[r²SCAN] Th2Si(P2O7)3 (P63/m) (remark: without LO-TO splitting): highest Γ-point phonon frequency = 1286 1/cm